DFT results

According to DFT-r2SCAN, SrCaZn₂ [Fm-3m, no. 225] has a free-carrier plasma energy without interband screening of 5.20 eV, an energy of the lowest plasmon mode of 9.42 eV, a localized surface plasmon resonance quality factor −ε_1/ε_2 at 633 nm of 0.44, an α_s (opaque sample) of 31 %, a luminous transmittance of a 10 nm thick film of 37 % and a mean imaginary dielectric constant ε₂ due to interband transitions at wavelengths of 800 to 2500 nm of 21.
According to DFT-r2SCAN, CaMgPt [P-62m, no. 189] has a free-carrier plasma energy without interband screening of 4.19 eV, a smallest principal value of unscreened ħω_p of 3.93 eV, an energy of the lowest plasmon mode of 9.21 eV, a localized surface plasmon resonance quality factor −ε_1/ε_2 at 633 nm of 0.58, an α_s (opaque sample) of 37 % and a luminous transmittance of a 10 nm thick film of 32 %.
At the DFT-r2SCAN level, In₄Ga₅Sn [P4/nmm, no. 129] shows a free-carrier plasma energy without interband screening of 5.74 eV, a smallest principal value of unscreened ħω_p of 5.69 eV, an energy of the lowest plasmon mode of 12.50 eV, a localized surface plasmon resonance quality factor −ε_1/ε_2 at 633 nm of 1.3, an α_s (opaque sample) of 18 % and a luminous transmittance of a 10 nm thick film of 13 %.
At the DFT-r2SCAN level, Mg5NiZn4 [P4/mmm] shows a free-carrier plasma energy without interband screening of 7.02 eV, a smallest principal value of unscreened ħω_p of 6.15 eV, an energy of the lowest plasmon mode of 12.18 eV, a localized surface plasmon resonance quality factor −ε_1/ε_2 at 633 nm of 1.5, an α_s (opaque sample) of 18 % and a luminous transmittance of a 10 nm thick film of 20 %.
According to DFT-r2SCAN, Cu₅Au₆Si [Immm, no. 71] has a free-carrier plasma energy without interband screening of 6.92 eV, a smallest principal value of unscreened ħω_p of 6.48 eV, a localized surface plasmon resonance quality factor −ε_1/ε_2 at 633 nm of 1.7, an α_s (opaque sample) of 23 %, a luminous transmittance of a 10 nm thick film of 42 % and a hyperbolic window width of 0.00 eV.
At the DFT-r2SCAN level, Pd₃Au₄Bi [I4/mmm, no. 139] shows a free-carrier plasma energy without interband screening of 4.80 eV, a smallest principal value of unscreened ħω_p of 4.50 eV, a localized surface plasmon resonance quality factor −ε_1/ε_2 at 633 nm of 0.46, an α_s (opaque sample) of 34 %, a luminous transmittance of a 10 nm thick film of 23 % and a hyperbolic window width of 0.00 eV.
According to DFT-r2SCAN, Mg₂ZnGa₃ [Fmmm, no. 69] has a free-carrier plasma energy without interband screening of 7.29 eV, a smallest principal value of unscreened ħω_p of 6.90 eV, an energy of the lowest plasmon mode of 13.36 eV, a localized surface plasmon resonance quality factor −ε_1/ε_2 at 633 nm of 0.33, an α_s (opaque sample) of 21 % and a luminous transmittance of a 10 nm thick film of 9 %.
At the r2SCAN+rVV10 level, SrPtBi [Pnma, no. 62] shows a free-carrier plasma energy without interband screening of 3.08 eV, a smallest principal value of unscreened ħω_p of 2.51 eV, an energy of the lowest plasmon mode of 12.04 eV, an α_s (opaque sample) of 53 %, a luminous transmittance of a 10 nm thick film of 31 % and a hyperbolic window width of 0.00 eV.
At the r2SCAN+rVV10 level, BiSn₅Se₆ [C2/m, no. 12] shows a free-carrier plasma energy without interband screening of 3.46 eV, a smallest principal value of unscreened ħω_p of 2.65 eV, an energy of the lowest plasmon mode of 15.45 eV, an α_s (opaque sample) of 40 %, a luminous transmittance of a 10 nm thick film of 9 % and a hyperbolic window width of 0.00 eV.
According to DFT-r2SCAN, Y2MgHfN [P4/mmm] has a free-carrier plasma energy without interband screening of 3.43 eV, a smallest principal value of unscreened ħω_p of 3.36 eV, an energy of the lowest plasmon mode of 12.08 eV, an α_s (opaque sample) of 52 %, a luminous transmittance of a 10 nm thick film of 30 % and a hyperbolic window width of 0.00 eV.
At the DFT-r2SCAN level, Zr₂InS [R3m, no. 160] shows a free-carrier plasma energy without interband screening of 3.56 eV, a smallest principal value of unscreened ħω_p of 2.19 eV, an energy of the lowest plasmon mode of 14.78 eV, an α_s (opaque sample) of 44 %, a luminous transmittance of a 10 nm thick film of 21 % and a hyperbolic window width of 0.00 eV.
At the DFT-r2SCAN level, Y₄Ga₆Al₇ [Im-3m, no. 229] shows a free-carrier plasma energy without interband screening of 4.25 eV, an energy of the lowest plasmon mode of 14.49 eV, a localized surface plasmon resonance quality factor −ε_1/ε_2 at 633 nm of 0.50, an α_s (opaque sample) of 31 %, a luminous transmittance of a 10 nm thick film of 14 % and a mean imaginary dielectric constant ε₂ due to interband transitions at wavelengths of 800 to 2500 nm of 55.
At the DFT-r2SCAN level, Mg₂Rh₃Al₅ [C2/c, no. 15] shows a free-carrier plasma energy without interband screening of 3.18 eV, a smallest principal value of unscreened ħω_p of 2.62 eV, an energy of the lowest plasmon mode of 17.53 eV, a localized surface plasmon resonance quality factor −ε_1/ε_2 at 633 nm of 0.12, an α_s (opaque sample) of 41 % and a luminous transmittance of a 10 nm thick film of 28 %.
According to DFT-r2SCAN, Ba₂Au₆Sn₃ [P-62m, no. 189] has a free-carrier plasma energy without interband screening of 3.68 eV, a smallest principal value of unscreened ħω_p of 3.53 eV, an energy of the lowest plasmon mode of 10.62 eV, a localized surface plasmon resonance quality factor −ε_1/ε_2 at 633 nm of 0.41, an α_s (opaque sample) of 43 % and a luminous transmittance of a 10 nm thick film of 38 %.
At the r2SCAN+rVV10 level, rhombohedral Bi shows a free-carrier plasma energy without interband screening of 2.12 eV, a smallest principal value of unscreened ħω_p of 1.95 eV, an energy of the lowest plasmon mode of 13.83 eV, a localized surface plasmon resonance quality factor −ε_1/ε_2 at 633 nm of 0.48, an α_s (opaque sample) of 26 % and a luminous transmittance of a 10 nm thick film of 9 %.
According to DFT-r2SCAN, Ta₃NbAu [P-1, no. 2] has a free-carrier plasma energy without interband screening of 3.11 eV, a smallest principal value of unscreened ħω_p of 2.91 eV, an energy of the lowest plasmon mode of 20.88 eV, a localized surface plasmon resonance quality factor −ε_1/ε_2 at 633 nm of 0.34, an α_s (opaque sample) of 35 % and a luminous transmittance of a 10 nm thick film of 21 %.
According to DFT-r2SCAN, Sc4Ni2Cu3 [P-3m1] has a free-carrier plasma energy without interband screening of 3.65 eV, a smallest principal value of unscreened ħω_p of 3.29 eV, an energy of the lowest plasmon mode of 12.95 eV, a localized surface plasmon resonance quality factor −ε_1/ε_2 at 633 nm of 0.40, an α_s (opaque sample) of 38 % and a luminous transmittance of a 10 nm thick film of 37 %.
At the DFT-r2SCAN level, SrPt4In [F-43m] shows a free-carrier plasma energy without interband screening of 3.81 eV, an energy of the lowest plasmon mode of 10.15 eV, an α_s (opaque sample) of 41 %, a luminous transmittance of a 10 nm thick film of 17 % and a mean imaginary dielectric constant ε₂ due to interband transitions at wavelengths of 800 to 2500 nm of 41.
At the DFT-r2SCAN level, YPd₆Au₅ [Cmmm, no. 65] shows a free-carrier plasma energy without interband screening of 4.44 eV, a smallest principal value of unscreened ħω_p of 4.37 eV, a localized surface plasmon resonance quality factor −ε_1/ε_2 at 633 nm of 0.09, an α_s (opaque sample) of 40 %, a luminous transmittance of a 10 nm thick film of 25 % and a hyperbolic window width of 0.00 eV.
At the DFT-r2SCAN level, YbPd2Si2 [I4/mmm] shows a free-carrier plasma energy without interband screening of 4.45 eV, a smallest principal value of unscreened ħω_p of 4.29 eV, a localized surface plasmon resonance quality factor −ε_1/ε_2 at 633 nm of 0.74, an α_s (opaque sample) of 36 %, a luminous transmittance of a 10 nm thick film of 42 % and a mean imaginary dielectric constant ε₂ due to interband transitions at wavelengths of 800 to 2500 nm of 37.
According to DFT-r2SCAN, CdIn5Ga4 [P4/mmm] has a free-carrier plasma energy without interband screening of 9.57 eV, a smallest principal value of unscreened ħω_p of 9.08 eV, a localized surface plasmon resonance quality factor −ε_1/ε_2 at 633 nm of 2.6, an α_s (opaque sample) of 9 %, a luminous transmittance of a 10 nm thick film of 12 % and a mean imaginary dielectric constant ε₂ due to interband transitions at wavelengths of 800 to 2500 nm of 59.
At the DFT-r2SCAN level, Ti2PtCu3 [Fddd] shows a free-carrier plasma energy without interband screening of 2.28 eV, a smallest principal value of unscreened ħω_p of 1.85 eV, an energy of the lowest plasmon mode of 13.08 eV, an α_s (opaque sample) of 44 %, a luminous transmittance of a 10 nm thick film of 22 % and a hyperbolic window width of 0.00 eV.
At the DFT-r2SCAN level, Sc₄HfRu [P4/mmm, no. 123] shows a free-carrier plasma energy without interband screening of 2.64 eV, a smallest principal value of unscreened ħω_p of 1.76 eV, an energy of the lowest plasmon mode of 13.32 eV, a localized surface plasmon resonance quality factor −ε_1/ε_2 at 633 nm of 0.18, an α_s (opaque sample) of 44 % and a luminous transmittance of a 10 nm thick film of 34 %.
At the DFT-r2SCAN level, Sr2IrAl2 [R-3m] shows a free-carrier plasma energy without interband screening of 3.79 eV, a smallest principal value of unscreened ħω_p of 2.21 eV, an energy of the lowest plasmon mode of 12.02 eV, a localized surface plasmon resonance quality factor −ε_1/ε_2 at 633 nm of 0.67, an α_s (opaque sample) of 47 % and a luminous transmittance of a 10 nm thick film of 54 %.
At the DFT-r2SCAN level, SrAl₇ [Fm-3m, no. 225] shows a free-carrier plasma energy without interband screening of 7.14 eV, an energy of the lowest plasmon mode of 14.24 eV, a localized surface plasmon resonance quality factor −ε_1/ε_2 at 633 nm of 1.0, an α_s (opaque sample) of 19 %, a luminous transmittance of a 10 nm thick film of 10 % and a mean imaginary dielectric constant ε₂ due to interband transitions at wavelengths of 800 to 2500 nm of 62.
At the DFT-r2SCAN level, BaIn₃Ge [I4mm, no. 107] shows a free-carrier plasma energy without interband screening of 4.06 eV, a smallest principal value of unscreened ħω_p of 1.85 eV, an energy of the lowest plasmon mode of 10.94 eV, a localized surface plasmon resonance quality factor −ε_1/ε_2 at 633 nm of 0.08, an α_s (opaque sample) of 37 % and a luminous transmittance of a 10 nm thick film of 16 %.
At the DFT-r2SCAN level, TiPd₃Au₄ [Immm, no. 71] shows a free-carrier plasma energy without interband screening of 4.16 eV, a smallest principal value of unscreened ħω_p of 2.98 eV, an energy of the lowest plasmon mode of 23.01 eV, a localized surface plasmon resonance quality factor −ε_1/ε_2 at 633 nm of 0.28, an α_s (opaque sample) of 35 % and a luminous transmittance of a 10 nm thick film of 14 %.
At the DFT-r2SCAN level, Mg₃Ru₃Ge₂Si [P-62m, no. 189] shows a free-carrier plasma energy without interband screening of 2.95 eV, a smallest principal value of unscreened ħω_p of 2.19 eV, an energy of the lowest plasmon mode of 18.77 eV, an α_s (opaque sample) of 50 %, a luminous transmittance of a 10 nm thick film of 24 % and a hyperbolic window width of 0.00 eV.
At the DFT-r2SCAN level, SmRu₃B₂ [P6/mmm, no. 191] shows a free-carrier plasma energy without interband screening of 4.55 eV, a smallest principal value of unscreened ħω_p of 4.05 eV, an energy of the lowest plasmon mode of 16.46 eV, a localized surface plasmon resonance quality factor −ε_1/ε_2 at 633 nm of 0.15, an α_s (opaque sample) of 39 % and a luminous transmittance of a 10 nm thick film of 33 %.
At the DFT-r2SCAN level, Pd₂AsSe₃ [C2/m, no. 12] shows a free-carrier plasma energy without interband screening of 3.34 eV, a smallest principal value of unscreened ħω_p of 2.52 eV, an energy of the lowest plasmon mode of 19.75 eV, a localized surface plasmon resonance quality factor −ε_1/ε_2 at 633 nm of 0.37, an α_s (opaque sample) of 35 % and a luminous transmittance of a 10 nm thick film of 18 %.
According to DFT-r2SCAN, Mn6FePt [P4/mmm] has a free-carrier plasma energy without interband screening of 3.67 eV, a smallest principal value of unscreened ħω_p of 3.46 eV, an energy of the lowest plasmon mode of 11.74 eV, an α_s (opaque sample) of 45 %, a luminous transmittance of a 10 nm thick film of 21 % and a hyperbolic window width of 0.00 eV.
According to DFT-r2SCAN, Sc₃NiIr₂Al₃ [P-62m, no. 189] has a free-carrier plasma energy without interband screening of 4.13 eV, a smallest principal value of unscreened ħω_p of 2.72 eV, an energy of the lowest plasmon mode of 15.71 eV, a localized surface plasmon resonance quality factor −ε_1/ε_2 at 633 nm of 0.15, an α_s (opaque sample) of 38 % and a luminous transmittance of a 10 nm thick film of 22 %.